DFT results

## free-standing (001) slab of polar orthorhombic (Pca21) HfO2 with 6 cation layers, polar axis c, 1×2 cell, with 2 × (OH⁻ added on the positive face and H⁺ added on the negative face), doped with 1 Zr for Hf per 52 Å² cell, dopants in the outermost cation layer at the polarization's positive face
one-shot HSE06 on r2SCAN+rVV10 orbitals and geometries results
remark: not checked against measurements; sensitive to the arrangement of H; the k-mesh can miss a band edge
ionization energy I at the face with positive polarization charge: 7.67 eV
ionization energy (IE) at the face with negative polarization charge: 6.57 eV
electron affinity χ of the positively poled surface: 2.42 eV
E_vac − E_CBM at the negative polar face: 1.32 eV
computed E_gap (counting any surface states): 5.2 eV

## CH3CH(CH3)CHC(CH3)CH3* on Ru(10-15)
detailed balance with unit sticking on r2SCAN+rVV10//rev-vdW-DF2 results
remark: the same calculation in rev-vdW-DF2 missed its lab check on binding energies
log₁₀ of the desorption rate coefficient in s⁻¹ at 200 °C: -6.6
log₁₀ of the desorption rate coefficient in s⁻¹ at 300 °C: -2.2
log₁₀ of the desorption rate coefficient in s⁻¹ at 400 °C: 0.9

## amorphous InGaZnO4 (cooled at 3 K/ps), Zn atom (bonded to 4 O; 3.50 Å from the defect) at an O vacancy holding one H (charge -1; as H on metal; the missing O was bonded to 3 Ga; nearest metals Ga at 1.9 Å, Ga at 2.4 Å, Ga at 2.5 Å, Ga at 2.7 Å and Zn at 3.4 Å)
LAK on r2SCAN geometries results
remark: such values missed their lab check; a learned potential made the glass; it may ionize in a larger cell; metals trap two of the electrons, and in HSE06 such forms are almost never as stable as charge +1
⁶⁷Zn NMR quadrupolar coupling parameter C_Q: 30.1 MHz

## SiHMe3 adsorbed on amorphous SiO2 with 4.1 Si-CH3 per nm², coverage 0.69 per nm², intact
r2SCAN+rVV10 results
remark: not checked against measurements; one small patch, and a learned potential made the glass
adsorption energy (negative if bound): -0.42 eV

## gas-phase dissociative ionization e⁻ + GaMe(iBu) → Ga(iBu)⁺ + CH3 + 2 e⁻
PBE0-D3(BJ)//ωB97X-D3(BJ) results
remark: not checked against measurements
thermodynamic threshold energy at 0 K: 8.58 eV

## SiH3(NiPr2) on am-HfO2 with a surface OH concentration of 6.7×10¹⁴ cm⁻², coverage 0.84 per nm², intact
r2SCAN+rVV10 results
remark: one small patch, and a learned potential made the glass
shortest adsorbate–surface H–Hf distance: 2.35 Å
largest change in d(Si–H) from the free to the adsorbed molecule: 0.015 Å

## gaseous CH3C(CH2)NCCH2, 10 Pa in 100 Pa of N2
unimolecular rate theory on ωB97M(2)//PBE0-D3(BJ) results
remark: the same calculation in ωB97M-V missed its lab check on main-group rates; faster routes may be missing
upper-limit log10 k_tot (k_tot in s⁻¹), single-step unimolecular dissociation, all channels, 100 °C: -19.3
upper-limit log10 k_tot (k_tot in s⁻¹), single-step unimolecular dissociation, all channels, 200 °C: -11.0
upper-limit log10 k_tot (k_tot in s⁻¹), single-step unimolecular dissociation, all channels, 300 °C: -5.7
upper-limit log10 k_tot (k_tot in s⁻¹), single-step unimolecular dissociation, all channels, 400 °C: -2.0
temperature where the upper bound to the summed rate of one-step unimolecular decomposition pathways equals 0.01 s⁻¹: 400 °C

## gaseous AlMe2(SH)
PBE0-D3(BJ) results
dipole moment: 1.69 D
HOMO energy, E_HOMO: -7.48 eV
computed H-L gap: 6.91 eV
ZPE: 211.3 kJ mol⁻¹
S°(298 K): 364 J/(mol K)
harmonic wavenumber of the strongest infrared band: 748 cm^-1

## step in which adsorbed Mo(CH3)Cl4 and adsorbed H react to give adsorbed MoCl4 and adsorbed CH4 on Mo(321)
r2SCAN+rVV10//rev-vdW-DF2 results
remark: the same calculation in rev-vdW-DF2 missed its lab check; the barrier may be far too high, as the path may not begin at the reactant's lowest pose
ETS − EIS, with the reactants adsorbed separately as the initial state: 1.37 eV

## reaction Zr(N(CH3)2)4* → Zr(N(CH3)2)3* + N(CH3)2* on Si-terminated ZrSi2(021) (axes c < a < b)
optB88-vdW//rev-vdW-DF2 results
remark: this method puts whole depositions too far uphill
energy of reaction with all species adsorbed separately: -0.90 eV

## layered hexagonal phase of GaN containing magnesium at 16.7% and hafnium at 16.7% of the cation sites, constrained to stay flat, stress-free, one quasi-random Ga32Mg8Hf8N48 cell
r2SCAN meta-GGA results
remark: not checked against measurements
relative energy with respect to the wurtzite phase: 240.9 meV per formula unit

## GaAs (F-43m) at a substitutional Ge doping level of 3.4×10²⁰ cm⁻³ (As-site dopant fraction x = 1.56%), periodic array of neutral dopants, at the undoped r2SCAN lattice, no spin-orbit coupling
LAK on r2SCAN geometries results
remark: not checked against measurements
doping-induced shift of the lowest sublevel of the split valence band edge: -0.409 eV
spectral weight in the lowest-energy level arising from valence band edge splitting: 8 %
Ev(doped) − Ev(undoped) for the second-lowest sublevel of the split edge: 0.087 eV
spectral weight (SW) of the second lowest of the levels split from the top of the valence band: 91 %

## gas-phase reaction HF + cyclo[OSiH2OSiH2] → HOSiH2OSiH2F, second reactant: a molecular model of a siloxane ring of two Si; surface modeled: silica
PBE0-D3(BJ)//ωB97X-D3(BJ) results
remark: not checked against measurements
reaction enthalpy ΔHr (298 K): -162.6 kJ mol⁻¹

## Zn and Si co-doped wurtzite GaN (16.7% and 16.7% of cation sites, respectively), (0001) film at +2% biaxial strain, one quasi-random Ga32Zn8Si8N48 cell
r2SCAN+rVV10 results
mean basal-plane Born effective charge of N (⊥ c): -2.65 e
mean Z*∥(N), parallel to c: -2.75 e

## surface reaction NH3* + Cl* → NH2* + HCl* on the Si-terminated NbSi2(10-12) surface
harmonic transition-state theory on optB88-vdW//rev-vdW-DF2 results
remark: the same calculation in rev-vdW-DF2 missed its lab check on barriers
log₁₀(k1/s⁻¹), forward step, per site with θ = 1 for each adsorbed reactant, T = 200 °C: 0.7
log₁₀(k1/s⁻¹), forward step, per site with θ = 1 for each adsorbed reactant, T = 300 °C: 2.9
log₁₀(k1/s⁻¹), forward step, per site with θ = 1 for each adsorbed reactant, T = 400 °C: 4.4
log10 of the reverse reaction rate per site in s⁻¹ at unit coverages and 300 °C: 7.7

## (CH3)2NNH2 on the mixed hafnium/nitrogen-terminated HfN (100) surface
detailed balance with unit sticking on optB88-vdW//rev-vdW-DF2 results
remark: the same calculation in rev-vdW-DF2 missed its lab check on binding energies; the program warned about an electronic state
log₁₀ of the desorption rate coefficient in s⁻¹ at 200 °C: 2.3
log₁₀ of the desorption rate coefficient in s⁻¹ at 300 °C: 5.0
log₁₀ of the desorption rate coefficient in s⁻¹ at 400 °C: 6.8

## elementary step Ta(CH3O)3(NH)* → Ta(CH3O)3N* + H* on the N-terminated (10-11) surface of ε-phase TaN
optB88-vdW//rev-vdW-DF2 results
remark: this method puts whole depositions too far uphill
energy of reaction with all species adsorbed separately: -0.90 eV

## gas-phase reaction TiCp(OMe)3 → TiCpH(OMe)2 + HCHO
r2SCAN-D4//PBE0-D3(BJ) results
remark: not checked against measurements; the saddle lies below the separated products
one-step enthalpy of the transition state relative to the reactants at 298 K: 215.9 kJ mol⁻¹

## Ga and Gd co-doped wurtzite AlN (12.5% and 12.5% of cation sites, respectively), stress-free, one quasi-random Al36Ga6Gd6N48 cell, single domain
r2SCAN meta-GGA results
remark: the same calculation in r2SCAN+rVV10 missed its lab check
piezoelectric strain constant d33: 6.9 pm/V
piezoelectric strain constant d31: -3.0 pm/V
piezoelectric strain constant d15: -4.1 pm/V
effective piezoelectric coefficient d33,f of a clamped film along c: 4.67 pm/V

## unsupported 8-cation-layer ZrO2 (001) slab cleaved from the monoclinic P21/c phase, in-plane lattice relaxed, with areas as cut, bare
HSE06 on r2SCAN+rVV10 geometries results
remark: not checked against measurements; the k-mesh can miss a band edge
χ (bulk CBM, two-surface average): 3.32 eV

## Cu(111) (clean surface), Mo atom (in Cl4Mo; bonded to 4 Cl, and to 3 Cu of the surface) of the adsorbed product of the step MoCl5 → MoCl4* + Cl*, coverage 1.14 per nm²
r2SCAN+rVV10 results
remark: the product may have lower forms
distance from Mo to its nearest bonded Cl neighbour: 2.43 Å
maximum Mo–Cl bond length: 2.47 Å
length of the shortest bond from molybdenum to surface copper: 2.45 Å
longest Mo–Cu(surf) bond length: 2.94 Å
perpendicular height above the outermost heavy atom of the adsorbate-free substrate: 2.2 Å

## wurtzite ZnO (P6_3mc), substitutional P on the O site (P_O)
HSE06 hybrid DFT results
remark: not checked against measurements
PL FWHM (300 K, hole capture, initial charge -1): 0.47 eV

## Ge(100)-(2×1), with one OH and one H on each dimer, and every OH on the same side of the row, band of the Ge-O stretch of O bonded to Ge and Hf (mixed with the Hf-O stretch of O bonded to Ge and Hf; one mode per cell) at the reacting site after the step O-H* + HfCl4 → O-HfCl3* + HCl, 1.3 nm² cell
r2SCAN+rVV10 results
remark: not checked against measurements; this method's intensities are noisy on Si and Ge, and weak ones by twofold or more; the product may have lower forms
IR band intensity per simulation cell (electric field along the surface normal): 1.1 km/mol

## amorphous gallium zinc oxide with an atomic Ga:Zn ratio of 1:1, O atom (bonded to 2 Ga and 1 Zn; 2.96 Å from the defect) at an O vacancy holding one H (charge -1; as H on metal; the missing O was bonded to 1 Ga and 3 Zn; nearest metals Ga at 1.5 Å, Zn at 1.7 Å, Zn at 1.8 Å, Zn at 2.0 Å and Ga at 3.3 Å)
HSE06 on r2SCAN geometries results
remark: such values missed their lab check; a learned potential made the glass; metals trap two of the electrons, and in HSE06 such forms are almost never as stable as charge +1; the sign means little, as η is near 1
NQCC C_Q for ¹⁷O: 5.01 MHz

## 4H-SiC(000-1) with single-bilayer steps and hydrogen passivation everywhere but the reaction site, reaction Br* + H* → HBr(g) (recombinative desorption) at an atom of a step's edge and a top atom bonded to it (Si-Br and C-H), 2.62 nm² cell
RPBE//r2SCAN+rVV10 results
remark: not checked against measurements
net reaction energy to the desorbed, separated products: 3.14 eV
energy of reaction to the adsorbed products (desorption not included): 3.30 eV
energy cost of desorbing the gaseous product from the surface: -0.16 eV

## fluorine-doped P6₃mc ZnO with 1.39% substitution on the oxygen sublattice (5.9×10²⁰ dopant atoms/cm³), periodic array of neutral dopants, at the undoped r2SCAN lattice, no spin-orbit coupling
LAK on r2SCAN geometries results
remark: the same calculation in HSE06 missed its lab check
EF relative to the VB edge: 2.264 eV
energy upshift ΔE of the fundamental absorption edge: 0.889 eV
optical effective mass of electrons m*_opt: 0.401 m_0
unscreened plasma frequency: 1.42 eV

## β-Si3N4(0001) with 6.0 × 10^14 cm⁻² NH2 and 6.0 × 10^14 cm⁻² NH, etch step (*N)SiF3 + PF5(g) → *N(PF4) + SiF4(g) (PF5 breaking the last Si-N back bond; once the site has reacted with 2 HF; the site also has a dative bond), 1.50 nm² cell
RPBE//r2SCAN+rVV10 results
remark: r2SCAN+rVV10 missed its lab check on barriers; a higher saddle may lie on the way; other bonds change too; the reference surface relaxed to a lower form
forward activation barrier starting from the adsorbed reactant: 2.41 eV
ETS relative to the separated reactants: 2.66 eV
Ea,overall (largest rise from any state to a later one, incl. desorption): 2.66 eV

## Si(100)-(2×1) with every dimer capped by one OH and one H, the OH groups aligned on one side of the row, Al atom (bonded to H and 2 C, and to O of the surface) of intact adsorbed AlHMe2, coverage 0.85 per nm²
r2SCAN+rVV10 results
Al-H bond distance: 1.64 Å
distance from Al to its nearest bonded C neighbour: 1.96 Å
maximum Al–C bond length: 1.97 Å
aluminum–oxygen bond distance to the surface: 1.93 Å
perpendicular height above the outermost heavy atom of the adsorbate-free substrate: 1.4 Å

## H-terminated Si(001)-(2×1) except at the reaction site, reaction SiHCl3(g) → SiHCl2* + Cl* (dissociative adsorption; SiHCl2 goes to the Si atom and Cl to the Ga atom) at the two atoms of one dimer (bare Si and bare Ga), 2.36 nm² cell
r2SCAN+rVV10 results
product-state bond length of the newly formed Si–Si bond: 2.33 Å
d(Cl-Ga) of the new bond, product: 2.18 Å

## near-interfacial V_O in an amorphous Al2O3/InGaZnO4 bilayer, both layers amorphous, 6.4 Å into the amorphous InGaZnO4 from interface 1, total charge 0, reaction: the O vacancy + H2 → 2 H on its cations
HSE06 hybrid DFT results
remark: one path at one site in one model; an end point may not be fully relaxed; more than one step, with one saddle converged; not checked against measurements
ETS − EIS: 1.59 eV
backward barrier: 1.05 eV

## gaseous BF3(NHMe2), name: (dimethylamine)trifluoroboron
ωB97M-V without VV10//ωB97X-D3(BJ) results
remark: not checked against measurements
orientationally averaged static electronic polarizability: 7.54 Å^3

## SiCl2OCH(CH2N(CH3)2)(CH3)* → dmap* + SiCl2* on Si-terminated NiSi2(111), dmap: 1-dimethylamino-2-propoxide
r2SCAN+rVV10//rev-vdW-DF2 results
remark: not checked against measurements
energy of reaction with all species adsorbed separately: 0.33 eV